Computed values

Q: What does PBE+D3(BJ) give for TaReS2Se2 in P3m1?
A: The D_calc is 8.543 g/cc, the average nearest-neighbor distance ⟨dNN⟩ is 2.467 Å, the lattice parameter a is 3.324 Å, the c lattice constant is 11.97 Å and the mean distance between the tantalum site and the 6 closest atoms is 2.520 Å.

Q: What does GGA-PBEsol give for LaSb2CoO6 in R3 (at a pressure of 7.5 GPa)?
A: The volume per atom is 12.5 Å3/atom.

Q: What does GGA-PBEsol give for PtAuIn4 in R-3m?
A: The lattice parameter a is 4.555 Å, the c lattice constant is 22.37 Å, the D_calc is 10.55 g/cc, the average nearest-neighbor distance ⟨dNN⟩ is 2.758 Å, the minimum first-shell distance around Pt is 2.732 Å and the maximum first-shell bond length around platinum is 2.769 Å.

Q: What does r²SCAN give for Rb2InGaSe4 in I-42m?
A: The theoretical band gap is 2.49 eV.

Task: estimate the rev-vdW-DF2 result for ScGe2SbTe5 in P3m1.
Answer: theoretical band gap 0.41 eV

Q: What does rev-vdW-DF2 give for W3MoS8 in Pmm2 (+0.8% biaxial strain in the (010) plane) (remark: doubtful)?
A: The electron effective mass is 0.64 m₀.

Task: estimate the MACE-MPA-0 (machine-learned potential) result for Cd2InPO2 in I4/mmm (remark: without LO-TO splitting).
Answer: highest phonon wavenumber at q = 0 (without LO–TO splitting) 418 cm⁻¹

Q: What does rev-vdW-DF2 give for PbTiBr6 in P312?
A: The elastic modulus C33 is 21.22 GPa, the elastic modulus C44 is 3.14 GPa and the polycrystalline Poisson's ratio ν (Hill average) is 0.328.

Q: What does optB88-vdW give for Fe2AuNi in P2/m?
A: The mean density of states in a window of roughly ±0.2 eV centred on EF is 0.884 states/eV per atom, the Fermi-surface average of vF is 3.341 10⁵ m/s, the DOS spin polarization near EF is -63.14 % and the largest on-site spin moment is 2.705 μB.

Task: estimate the GGA-PBEsol result for Fe2OSe in Cmmm (-1% biaxial strain in the (001) plane).
Answer: lattice parameter a 5.369 Å, unit-cell edge length b 5.385 Å, c lattice constant 3.636 Å, D_calc 6.529 g/cc, average nearest-neighbor distance ⟨dNN⟩ 2.083 Å and minimum first-shell distance around Fe 1.901 Å

Q: What does GFN1-xTB (tight binding) give for B2NP in P-6m2 (remark: doubtful: it relaxed to a cell whose proportions differ from the given one's by over 8%)?
A: The volume per atom is 13.0 Å3/atom.

Task: estimate the PBE+D3 result for Sr3PCl3 in Pm-3m (remark: doubtful: it includes the strain energy of another functional's geometry).
Answer: ΔEf -2.12 eV per atom

Task: estimate the HSE result for AgCoO2 (silver cobalt oxide) in R-3m (uniaxial [0001] strain of +0.75%).
Answer: theoretical lowest direct bandgap 3.371 eV

Q: What does GGA-PBE give for LaLuAl2O6 in P-3m1?
A: The volume per atom is 12.5 Å3/atom.

Q: What does PBE+D3 give for Ge2N2O in Imm2 (-3% uniaxial strain along [010]) (remark: doubtful)?
A: The harmonic mean of the directional hole effective masses is 1.422 m₀.

Task: estimate the GGA-PBE result for Hf2TiVSi4 in Pmm2.
Answer: ΔEf -0.39 eV per atom

Task: estimate the GGA-PBE result for CdZnSn2O6 in R3 (-2.25% biaxial strain in the (10-10) plane, other dimensions held).
Answer: electron effective mass 0.19 m₀

Q: What does GGA-PBEsol give for SnGe2SiO8 in P2/m (+1% biaxial strain in (001), no Poisson relaxation)?
A: The average nearest-neighbor distance ⟨dNN⟩ is 1.878 Å, the minimum first-shell distance around Si is 1.791 Å and the maximum first-shell bond length around silicon is 1.868 Å.

Task: estimate the LDA result for Cs4TiSnCl12 in P4/mmm (at a pressure of 0.5 GPa).
Answer: volume per atom 26.7 Å3/atom

Q: What does GGA-PBE give for δ-H3AlO3 (-2% (001) biaxial strain)?
A: The maximum first-shell bond length around hydrogen is 1.006 Å and the (001) out-of-plane strain is 0.382 %.

Q: What does GGA-PBEsol give for Cs2Ge2Cl3Br3 in P-4m2?
A: The ΔEf is -1.32 eV per atom.

Q: What does optB88-vdW give for InAlO3 in R32 (remark: doubtful)?
A: The harmonic mean of the directional hole effective masses is 1.918 m₀.

Q: What does PET-OMat-S (machine-learned potential) give for Li2IrMoO6 in R-3?
A: The volume per atom is 10.3 Å3/atom.

Task: estimate the PBE+U result for Li8CrO6 in R-3.
Answer: theoretical band gap 1.55 eV

Task: estimate the PBE+D4 result for zinc-blende gallium antimonide in F-43m (+0.8% (110) biaxial strain) (remark: doubtful: the pseudopotential, basis or grid may have caused an error).
Answer: frequency of the lowest Γ-point optical mode (negative values denote imaginary frequencies) 222.3 cm⁻¹

Q: What does PET-OMat-S (machine-learned potential) give for ordered Cd3P1.5As0.5 in R-3m?
A: The ΔEf is 0.11 eV per atom.

Q: What does HSE06@PBE give for LiTaO3 (lithium tantalate) in Cmcm?
A: The theoretical band gap is 5.57 eV.
Experimentally, LiTaO3 (R3c) has a band gap of 4.7 eV.

Q: What does GGA-PBE give for CuAl3 in Pm-3m (remark: without LO-TO splitting)?
A: The highest phonon wavenumber at q = 0 (without LO–TO splitting) is 325 cm⁻¹.

Q: What does r²SCAN give for GaAlS3 in R-3c?
A: The theoretical band gap is 1.69 eV.

Task: estimate the LDA result for Mn2Al2PbSi in P4mm (spins ferromagnetic).
Answer: mean density of states in a window of roughly ±0.4 eV centred on EF 0.732 states/eV per atom, DOS spin polarization near EF -45.57 % and largest on-site spin moment 1.388 μB

Q: What does optB88-vdW give for YAH (yttrium orthoaluminate)?
A: The ΔE (vs. Pm-3m phase) is -25.73 meV/atom.

Q: What does MACE-MPA-0 (machine-learned potential) give for LaY2TiO6 in P3m1?
A: The frequency of the lowest Γ-point optical mode (negative values denote imaginary frequencies) is -116.1 cm⁻¹.